Computed values

Compound	Space group	Case	Theory	Result
LiTlO	C2/m	-	M06-SX	calculated smallest direct gap 1.078 eV
C₁₄H₁₂N₂O₄	P-1	(001)-plane biaxial strain: +0.8%	HSE06+D3	calculated smallest direct gap 4.198 eV; energy difference ΔE with respect to the unstrained lattice -0.041 meV per atom; average of the two in-plane principal stresses (tension taken as positive) 0.089 GPa
C₂₄H₂₈N₂O₄	C2/c	pressurized to 1 GPa	SCAN0	calculated smallest direct gap 3.103 eV
Rb4Te3Se	Pm	+3% biaxial strain in the (001) plane	DFT-HSE06	calculated smallest direct gap 1.905 eV; direction-averaged hole mass m_h (harmonic mean) 0.733 m_0; energy difference ΔE with respect to the unstrained lattice 3.628 meV per atom; average of the two in-plane principal stresses (tension taken as positive) 0.472 GPa
KAuSe	Cmcm	-	DFT-HSE06	calculated smallest direct gap 3.000 eV
CFN	Imm2	-	HSE03	calculated smallest direct gap 7.536 eV; direction-averaged hole mass m_h (harmonic mean) 4.513 m_0
Au₂Ga₂Se₃S	Fmm2	-	DFT-HSE06	calculated smallest direct gap 1.736 eV
AgScSeS	R3m	-	DFT-HSE06	calculated smallest direct gap 2.733 eV; direction-averaged hole mass m_h (harmonic mean) 0.325 m_0